Formula & Space group & System & Theory & Result \\
\hline
HgMgSi₂N₄ & I4̄ & - & r²SCAN & bulk modulus 188 GPa \\
Nb₉C₃P₅SBr & P3m1 & - & r2SCAN+D4 & exfoliation energy 28.6 meV/Å²; exfoliation energy without the dispersion term 13.7 meV/Å² \\
InAl3P4 & Pmn21 & Si on P's site & the study of a defect in HSE06 (with r2SCAN's lattice and size correction) & defect's donor level by HSE06, below the conduction-band bottom 2.36 eV; defect's acceptor level by HSE06, above the valence-band top 0.47 eV; defect's deepest level by HSE06, from the nearer band edge 0.47 eV \\
AgCaSF & Pccm & start: r²SCAN & G₀W₀@r2SCAN & least direct gap by G0W0 from r2SCAN 3.26 eV; excess of the least direct gap over the band gap by G0W0 from r2SCAN 0.02 eV \\
Al₃CdLiAs₄ & P4̄3m & - & r²SCAN & density 4.15 g/cm³; energy above competing phases 57 meV/atom; cohesive energy 3.32 eV/atom \\
Ni7Sc2O10 & P-1 & (11-1) surface & r2SCAN+U & surface energy 1.4 J/m2 \\
ZnKAs & P4/nmm & - & r2SCAN+rVV10 & shear modulus 20 GPa; Young's modulus 51 GPa \\
Sn₃Mg & P3m1 & - & r²SCAN & formation energy 0.0 eV/atom \\
CsCl-type RhMg & Pm3̄m & - & RPA on RPBE's orbitals, for r2SCAN+rVV10's lowest face & surface energy by the RPA 1.85 J/m² \\
Au5Zn & C2/m & - & r²SCAN & density 17.14 g/cm³; energy above competing phases 18 meV/atom; cohesive energy 3.18 eV/atom; states at Fermi level 0.26 per eV per atom \\
Pb₂RaTeSe₂ & Cmcm & - & r2SCAN+rVV10 & static permittivity that screens a point charge 61.4 \\
MgV2O6 & Pbca & - & a learned potential, on slabs that it relaxed and DFT didn't & mean surface energy of the equilibrium shape, from slabs that a learned potential relaxed and DFT didn't 0.55 J/m²; share of the equilibrium shape on its main form of face, from slabs that a learned potential relaxed and DFT didn't 74 %; flatness of the equilibrium shape, from slabs that a learned potential relaxed and DFT didn't 1.07; elongation of the equilibrium shape, from slabs that a learned potential relaxed and DFT didn't 1.97; sphericity of the equilibrium shape, from slabs that a learned potential relaxed and DFT didn't 0.79 \\